{"formula": "am-InGaZnO4", "case": "O atom (bonded to 3 In and 1 Zn; 3.19 Å from the defect) at an O vacancy holding one H (charge +1; as H on metal; the missing O was bonded to 2 Ga and 1 Zn; nearest metals Ga at 1.8 Å, Zn at 1.8 Å, Ga at 2.9 Å, Zn at 3.8 Å and Ga at 3.9 Å)", "xc": "r²SCAN", "remark": "such values missed their lab check; a learned potential made the glass", "quadrupole coupling C_Q of ¹⁷O [MHz]": 1.60, "field-gradient asymmetry η": 0.52}